Computed values

FeCuS in P4/nmm, No. 129 | GGA-PBEsol | elastic tensor component C44: 5.50 GPa
BaAuSi2P3 in P21/m | GGA-PBEsol | volume per atom: 22.5 Å3/atom